{"compound": "t-hafnium(IV) oxide", "method": "DFT-PBEsol", "remark": "doubtful: two programs disagree under PBEsol", "average lattice thermal conductivity at 300 K [W/mK]": 4.599, "κ_ph(300 K) perpendicular to the c axis [W/mK]": 4.943, "isotropic average of the lattice thermal conductivity tensor at 300 K in the absence of isotopic disorder [W/mK]": 4.603, "observed": "HfO2 (monoclinic, P21/c): thermal conductivity 1.14 W/(m K); HfO2 (phase not stated): thermal conductivity 1.14 W/(m K) (298 to 698 K)"}
{"compound": "SbSBr (antimony sulfide bromide)", "space_group": "C2/m, #12", "system": "at a pressure of 2 GPa", "method": "HSE06+D3", "lowest zone-centre optic mode frequency (negative when imaginary) [cm-1]": 44.72}